We ran r2SCAN molecular dynamics on the recoil ejection of MoS from the surface of initially clean Mo(110) surface with S at a coverage of 1.2 × 10¹⁴ cm⁻² (kick along the outward normal to the group MoS as a whole with ligands that it shared with its neighbours, which has 10 Mo-Mo and 3 S-Mo bonds to the surface and whose Mo lies 1.66 Å below the highest atom, 0.84 nm² cell at 0 K) (remark: not checked against measurements) and found that its estimated asymptotic outward kinetic energy of Mo for an initial recoil energy of 10.77 eV is 0.15 eV, its estimated asymptotic outward kinetic energy of Mo for an initial recoil energy of 11.14 eV is 0.37 eV, its estimated asymptotic outward kinetic energy of Mo for an initial recoil energy of 11.91 eV is 0.52 eV, its estimated asymptotic outward kinetic energy of Mo for an initial recoil energy of 12.56 eV is 0.63 eV and its estimated kinetic energy of outward center-of-mass motion of escaped MoS for a recoil of 16.18 eV is 4.28 eV.